BaF<sub>4</sub>Sn (space group P4/nmm), Sn-site In (InSn), in the growth that favours it most; r2SCAN+rVV10 with HSE06 band edges; defect formation energy E^f for a mid-gap Fermi level 0.52 eV
O<sub>12</sub>SeY<sub>6</sub> (space group R-3), Y-site Hf (HfY), in equilibrium with the phases into which the crystal would decompose; r2SCAN with HSE06 band edges (remark: further charges may be stable); defect formation energy E^f for a mid-gap Fermi level 0.58 eV
Ca2Ge7O16 (space group P-4b2), interstitial Ge, in the growth that favours it most; r2SCAN with HSE06 band edges (remark: further charges may be stable); defect formation energy E^f for a mid-gap Fermi level 0.63 eV
Mg2SiO4 (space group P-3m1), Al on Si's site, in the growth that favours it most; r2SCAN with HSE06 band edges (remark: further charges may be stable); defect formation energy E^f for a mid-gap Fermi level 0.64 eV
Mg3(BO3)F3 (space group P63/m), F vacancy, in the growth that favours it most; r2SCAN with HSE06 band edges; defect formation energy E^f for a mid-gap Fermi level 0.72 eV
LiNbO3-type MgO<sub>3</sub>Ti, Mg-site Co (CoMg), in the growth that favours it most; r2SCAN with HSE06 band edges (remark: further charges may be stable); defect formation energy E^f for a mid-gap Fermi level 0.17 eV
O<sub>8</sub>Pb<sub>2</sub>Ti<sub>3</sub> (space group C2/m), Ti-site Nb (NbTi), site 4h at 0 0.26 0.5, in the growth that favours it most; r2SCAN+rVV10 with HSE06 band edges; defect formation energy E^f for a mid-gap Fermi level -0.19 eV
AlO<sub>9</sub>V<sub>3</sub> (space group C2/c), vanadium-site Si (Si<sub>V</sub>), site 4e at 0 0.49 0.25, in the growth that favours it most; r2SCAN with HSE06 band edges (remark: further charges may be stable); defect formation energy E^f for a mid-gap Fermi level 1.77 eV
BGO (Bi<sub>4</sub>Ge<sub>3</sub>O<sub>12</sub>), Ge-site Sb (SbGe), in the growth that favours it most; r2SCAN with HSE06 band edges; defect formation energy E^f for a mid-gap Fermi level 1.36 eV
double perovskite Cs2F6NaSc, F_i defect, at the defect's most favorable μ limit; r2SCAN with HSE06 band edges; defect formation energy E^f for a mid-gap Fermi level 0.29 eV
BaNiO2 (space group Cmcm), K on Ba's site, in the growth that favours it most; r2SCAN with HSE06 band edges (remark: further charges may be stable); defect formation energy E^f for a mid-gap Fermi level -0.45 eV
ScAlTeO6 (space group P-31c), Si on Al's site, in the growth that favours it most; r2SCAN with HSE06 band edges (remark: further charges may be stable); defect formation energy E^f for a mid-gap Fermi level 0.55 eV
Lu<sub>2</sub>O<sub>11</sub>Ti<sub>4</sub> (space group C2/c), O-site Cl (ClO), site 8f at 0.22 0.15 0.79, in the growth that favours it most; r2SCAN with HSE06 band edges (remark: further charges may be stable); defect formation energy E^f for a mid-gap Fermi level 0.27 eV
N<sub>3</sub>ScW (space group P2<sub>1</sub>/m), W-on-Sc antisite defect (WSc), in equilibrium with the phases into which the crystal would decompose; r2SCAN with HSE06 band edges; defect formation energy E^f for a mid-gap Fermi level 0.15 eV
Nb<sub>2</sub>O<sub>9</sub>Sr<sub>4</sub> (space group P6<sub>3</sub>/m), Nb-site Mn (MnNb), in the growth that favours it most; r2SCAN with HSE06 band edges; defect formation energy E^f for a mid-gap Fermi level 0.72 eV
Li8Ta2O9 (space group P-1), Cl on O's site, site 2i at 0.42 0.36 0.06, in the growth that favours it most; r2SCAN with HSE06 band edges (remark: further charges may be stable); defect formation energy E^f for a mid-gap Fermi level 0.44 eV
N<sub>6</sub>OP<sub>4</sub> (space group Pnnm), N-on-O antisite defect (NO), in equilibrium with the phases into which the crystal would decompose; r2SCAN with HSE06 band edges; defect formation energy E^f for a mid-gap Fermi level 0.24 eV
Cd<sub>3</sub>O<sub>2</sub>S (space group Cc), O vacancy (VO), site 4a at 0.41 0.26 0.64, in the growth that favours it most; r2SCAN with HSE06 band edges (remark: further charges may be stable); defect formation energy E^f for a mid-gap Fermi level -0.83 eV
LuBi(BO3)2 (space group R-3), Pb on Bi's site, in the growth that favours it most; r2SCAN with HSE06 band edges; defect formation energy E^f for a mid-gap Fermi level -0.36 eV
MgZn7Se8 (space group F-43m), Mn on Mg's site, in the growth that favours it most; r2SCAN with HSE06 band edges; defect formation energy E^f for a mid-gap Fermi level 0.00 eV
Ca<sub>2</sub>FN (space group Fd-3m), N-on-F antisite defect (NF), in the growth that favours it most; r2SCAN with HSE06 band edges (remark: further charges may be stable); defect formation energy E^f for a mid-gap Fermi level 0.61 eV
Ba<sub>3</sub>O<sub>8</sub>V<sub>2</sub> (space group R-3m), vanadium-site Si (Si<sub>V</sub>), in the growth that favours it most; r2SCAN with HSE06 band edges; defect formation energy E^f for a mid-gap Fermi level 0.29 eV
As<sub>2</sub>LaO<sub>2</sub>YZn<sub>2</sub> (space group P4mm), La-site Gd (GdLa), in the growth that favours it most; r2SCAN with HSE06 band edges; defect formation energy E^f for a mid-gap Fermi level -0.07 eV
Ba<sub>2</sub>BiO<sub>6</sub>Sb (space group C2/m), Bi-on-Ba antisite defect (BiBa), in the growth that favours it most; r2SCAN with HSE06 band edges (remark: further charges may be stable); defect formation energy E^f for a mid-gap Fermi level 1.01 eV
Ga4Sb3As (space group P-43m), Mn on Ga's site, in the growth that favours it most; r2SCAN+rVV10 with HSE06 band edges (remark: further charges may be stable); defect formation energy E^f for a mid-gap Fermi level 0.83 eV
beta-MgO<sub>4</sub>S, Mg-site vanadium, in the growth that favours it most; r2SCAN with HSE06 band edges; defect formation energy E^f for a mid-gap Fermi level 0.91 eV
titanite-type CaGe<sub>2</sub>O<sub>5</sub> (space group C2/c), Ca-site Eu (EuCa), in the growth that favours it most; r2SCAN with HSE06 band edges; defect formation energy E^f for a mid-gap Fermi level -0.47 eV
O<sub>4</sub>TiZn<sub>2</sub> (space group P4<sub>3</sub>22), Ti-site Al (AlTi), in the growth that favours it most; r2SCAN with HSE06 band edges; defect formation energy E^f for a mid-gap Fermi level 0.54 eV
Al<sub>4</sub>GeO<sub>8</sub> (space group C2/m), Ge-site Sb (SbGe), in the growth that favours it most; r2SCAN with HSE06 band edges; defect formation energy E^f for a mid-gap Fermi level 0.57 eV
tetragonal Er<sub>2</sub>Ge<sub>2</sub>O<sub>7</sub>, Ge-site Sb (SbGe), in the growth that favours it most; r2SCAN with HSE06 band edges (remark: further charges may be stable); defect formation energy E^f for a mid-gap Fermi level 0.87 eV
BaAlNbO5 (space group C2/c), La on Ba's site, in the growth that favours it most; r2SCAN with HSE06 band edges (remark: further charges may be stable); defect formation energy E^f for a mid-gap Fermi level -1.53 eV
Sn3F8 (space group P21/c), O on F's site, site 4e at 0.31 0.04 0.14, in the growth that favours it most; r2SCAN+rVV10 with HSE06 band edges; defect formation energy E^f for a mid-gap Fermi level 0.91 eV